compound	symmetry	case	method	strain normal to the (0001) plane [%]
Mn3 O7 Zn1	R$\bar{3}$, rhombohedral	-2% equibiaxial strain in (0001)	PBEsol	2.140
Co3 In1 Pb1 S2	R$\bar{3}$m, rhombohedral	-1.5% equibiaxial strain in (0001)	PBEsol	0.887